Calculated properties

r²SCAN+rVV10 run on orthorhombic sodium tetraiodoaluminate (NaAlI4) (Pmn2_1, No. 31) finished: net spin moment = 0.00 μ_B/atom
r²SCAN+rVV10 run on tetragonal Cs2PtI4 (P4_2/mnm, No. 136) finished: net spin moment = 0.00 μ_B/atom
r²SCAN+rVV10 run on KTlO (F-43m) finished: net spin moment = 0.00 μ_B/atom
r²SCAN+rVV10 run on hexagonal Ca2GaAlSi2 (P-6m2, No. 187) finished: net spin moment = 0.00 μ_B/atom
r²SCAN run on Sr2CuNS (P4/mmm) finished: net spin moment = 0.00 μ_B/atom
HSE run on β-lithium gallate finished: net spin moment = 0.00 μ_B/atom
r²SCAN+rVV10 run on YbBr2 (Pnnm) finished: net spin moment = 0.00 μ_B/atom
HSE run on B-niobium pentoxide finished: net spin moment = 0.00 μ_B/atom
r²SCAN run on IrO2F (C2/c) finished: net spin moment = 0.00 μ_B/atom
r²SCAN+rVV10 run on tetragonal AgPbOBr (P4/nmm, No. 129) finished: net spin moment = 0.00 μ_B/atom
r²SCAN+rVV10 run on hexagonal KAgSe (P6_3/mmc, No. 194) finished: net spin moment = 0.00 μ_B/atom
r²SCAN run on K2HfF6 (P-3m1) finished: net spin moment = 0.00 μ_B/atom
HSE run on lautite (CuAsS) finished: net spin moment = 0.00 μ_B/atom
r²SCAN+rVV10 run on orthorhombic SrMgSi (Pnma, No. 62) finished: net spin moment = 0.00 μ_B/atom
r²SCAN+rVV10 run on monoclinic KAuS2 (C2/m, No. 12) finished: net spin moment = 0.00 μ_B/atom
r²SCAN run on monoclinic lanthanum tantalate (LaTaO4) (C2/c, No. 15) finished: net spin moment = 0.00 μ_B/atom
r²SCAN+rVV10 run on rhombohedral barium iodide (BaI2) (R3m, No. 160) finished: net spin moment = 0.00 μ_B/atom
r²SCAN run on orthorhombic BaCaNb4O8 (Pma2, No. 28) finished: net spin moment = 0.00 μ_B/atom
r²SCAN run on YCoGa5 (P4/mmm) finished: net spin moment = 0.00 μ_B/atom
r²SCAN run on tetragonal Sc2ZrNbN4 (P4/mmm, No. 123) finished: net spin moment = 0.00 μ_B/atom
r²SCAN run on cubic thorium monoantimonide (ThSb) (Fm-3m, No. 225) finished: net spin moment = 0.00 μ_B/atom
r²SCAN+rVV10 run on monoclinic BaHSBr (Cm, No. 8) finished: net spin moment = 0.00 μ_B/atom
r²SCAN+rVV10 run on cubic BaZn (Pm-3m, No. 221) finished: net spin moment = 0.00 μ_B/atom
r²SCAN run on monoclinic K2LiCaAu (P2_1/m, No. 11) finished: net spin moment = 0.00 μ_B/atom
r²SCAN run on tetragonal KNaHg2Bi2 (P-4m2, No. 115) finished: net spin moment = 0.00 μ_B/atom
r²SCAN run on Na2OsO4 (Cmmm) finished: net spin moment = 0.00 μ_B/atom
r²SCAN run on tetragonal Ti2CoGa8 (P4/mmm, No. 123) finished: net spin moment = 0.00 μ_B/atom
r²SCAN run on cubic TlPb3S4 (Fm-3m, No. 225) finished: net spin moment = 0.00 μ_B/atom
r²SCAN+rVV10 run on trigonal LiMg2SbTe (P3m1, No. 156) finished: net spin moment = 0.00 μ_B/atom
r²SCAN+rVV10 run on Hf4CuP (P4/mcc) finished: net spin moment = 0.00 μ_B/atom
r²SCAN run on orthorhombic NaSb3O4I2 (Amm2, No. 38) finished: net spin moment = 0.00 μ_B/atom
r²SCAN run on tetragonal Al2UO6 (P4_2/mnm, No. 136) finished: net spin moment = 0.00 μ_B/atom